Computed values

formula	symmetry	case	functional	nearest N–Ru separation [angstrom]
ruthenium	P6$_3$/mmc	substitutional-interstitial Si-N pair (Si on the Ru site), supercell: 96 sites, separation: 1.71 Å, shared host neighbors: none, Ru neighbors of N: 4	r²SCAN	2.04